DFT results

According to DFT (r2SCAN), a neutral V_Pt center in BiPtS (P213) (Pt-rich limit) has an E_f of 0.29 eV.
At the DFT (r2SCAN) level, a neutral V_O center in B-niobia (C2/c) (O-rich limit) shows an E_f of 5.30 eV.
At the B3LYP level, a neutral V_Hf center in Sr2Hf3O8 (C2/m) (Hf-rich limit) shows an E_f of 15.30 eV.
According to DFT (r2SCAN), a neutral Mg vacancy in AgMg2InTe4 (I-42m) (Mg-rich) has an E_f of 3.88 eV.
At the DFT (r2SCAN) level, a neutral N vacancy in HfZr2N4 (Pnma) (N-rich) shows an E_f of 1.72 eV.
At the DFT (r2SCAN) level, a neutral V_Zn center in LaAu3Zn2 (P6/mmm) (Zn-rich limit) shows an E_f of 0.70 eV.
According to DFT (r2SCAN), a neutral V_N center in Ta3Cr3N (Fd-3m) (N-rich limit) has an E_f of 3.48 eV.
According to r2SCAN+rVV10, a neutral Bi vacancy in LaAuBi2 (P4/nmm) (Bi-rich) has an E_f of 0.79 eV.